DFT results

orthorhombic lanthanum titanium trioxide, bands: r2scan, kelvin: 600
functional: r²SCAN+DMFT on the frontier bands at 600 K, paramagnetic
lasting local moment by DMFT on the frontier bands: 1 μB